DFT results

InGaZnO$_4$ (amorphous), In atom (with a share of the trapped electrons; neighbours O at 2.12, 2.14 and 2.17 Å; nearest metal Zn at 2.62 Å; 2.55 Å from the defect) at interstitial H (charge -1; as a hydroxyl; nearest metals In at 2.6 Å, Zn at 2.6 Å, Ga at 2.7 Å, Ga at 2.8 Å and In at 3.0 Å); r2SCAN (remark: a learned potential made the glass; metals trap two of the electrons, and in HSE06 such forms are almost never as stable as charge +1; includes a lasting rearrangement of the glass); Δn$_s$ in the atomic sphere relative to the same atom without the defect: 0.19